First-principles data

Task: estimate the DFT (r2SCAN) result for the Σ11 (332)[1-10] symmetric tilt grain boundary in rock-salt MgO.
Answer: shortest Mg-Mg distance 2.65 Å, shortest Mg-O distance 1.89 Å and shortest O-O distance 2.67 Å